First-principles data

TaS2, 2D form, -2.4% biaxial strain in its plane by PET-OMAD-S (machine-learned potential) → frequency of the lowest Γ-point optical mode (negative values denote imaginary frequencies) 239.2 cm^-1
Mo2ReS3Se3, 2D form, -1% biaxial strain in its plane by DFT-PBE (remark: doubtful) → work function φ 3.99 eV
Zr3Ag3Zn2 [Pmm2] by DFT-PBEsol → volume per atom 18.0 Å³ per atom
IrNi3 [Pmm2] by MACE-MPA-0 (machine-learned potential) → bulk elastic modulus 242 GPa
ZrSi2CGe2 [Imm2] by SevenNet-l3i5 (machine-learned potential) → isotropic shear modulus μ (Hill approximation) 9.03 GPa, VRH Young's modulus 26.05 GPa, Poisson's ratio (Voigt–Reuss–Hill average) 0.442, longitudinal wave velocity of the polycrystalline aggregate 4.416 km/s, shear sound speed (polycrystalline) 1.420 km/s, Θ_D (elastic) 180.9 K
MoSSe, 2D form by HSE06@PBE → theoretical minimum direct band gap 2.268 eV
InAlO3 [R3], +0.75% biaxial strain in the (0001) plane by DFT-PBEsol (remark: doubtful) → hole eff. mass (directional harmonic avg.) 2.748 mₑ
Ni2Ti2N3F3 [R3], -1% biaxial strain in the (0001) plane by DFT-PBE → magnetic moment 0.40 μB per atom